Computed values

## rhombohedral Cs2SN2 (R-3m)
SCAN results
orientationally averaged effective hole mass (harmonic average): 1.842 m_0

## K2AuCuS2 (C2/m)
GGA-PBEsol results
remark: doubtful
orientationally averaged effective hole mass (harmonic average): 0.393 m_0

## CsKAuP (P21/m)
optB88-vdW results
remark: doubtful
orientationally averaged effective hole mass (harmonic average): 1.537 m_0

## monoclinic TeSePtS6 (Cm)
HLE17 results
orientationally averaged effective hole mass (harmonic average): 1.002 m_0

## monoclinic LaCuSnS3 (P21/m)
GGA-PBEsol results
orientationally averaged effective hole mass (harmonic average): 0.776 m_0
shear modulus (VRH average): 16.03 GPa
Young's modulus E in the Hill approximation: 41.90 GPa
Poisson's ratio (Voigt–Reuss–Hill average): 0.307
speed of sound (longitudinal, polycrystalline): 3.368 km s⁻¹

## rhombohedral GaAlB3N5 (R3m)
r²SCAN results
orientationally averaged effective hole mass (harmonic average): 0.950 m_0

## trigonal Ba3S2Se (P-3m1)
r²SCAN results
orientationally averaged effective hole mass (harmonic average): 0.675 m_0
shear modulus (VRH average): 24.83 GPa
Young's modulus E in the Hill approximation: 62.37 GPa
elastic stiffness constant C11: 73.67 GPa
elastic stiffness constant C12: 23.53 GPa

## cubic HfTa2O7 (Pa-3)
r²SCAN results
orientationally averaged effective hole mass (harmonic average): 4.875 m_0

## rhombohedral Cu3VSe3Te (R3m)
GGA-PBEsol results
orientationally averaged effective hole mass (harmonic average): 0.468 m_0
shear modulus (VRH average): 23.43 GPa
Young's modulus E in the Hill approximation: 58.92 GPa
elastic stiffness constant C11: 68.16 GPa
elastic stiffness constant C12: 23.16 GPa

## monoclinic Ba3In2As4 (C2/c)
r²SCAN results
orientationally averaged effective hole mass (harmonic average): 0.335 m_0
highest Gamma-point phonon wavenumber of the calculated cell: 207.0 cm^-1

## rhombohedral CsVCl6 (R-3)
BEEF-vdW results
remark: doubtful
orientationally averaged effective hole mass (harmonic average): 4.513 m_0

## cubic Ra2LaPO6 (Fm-3m)
r²SCAN results
remark: doubtful
orientationally averaged effective hole mass (harmonic average): 2.141 m_0

## tetragonal CsCdTlF4 (I4mm)
r²SCAN results
orientationally averaged effective hole mass (harmonic average): 2.007 m_0

## orthorhombic Zn2AlNO2 (Cmc21)
MS1 results
orientationally averaged effective hole mass (harmonic average): 1.136 m_0

## orthorhombic IrInS (Pmn21)
mBJ results
orientationally averaged effective hole mass (harmonic average): 0.612 m_0

## La4C4SO3 (Cm)
r2SCAN+D3(BJ) results
remark: doubtful
orientationally averaged effective hole mass (harmonic average): 1.626 m_0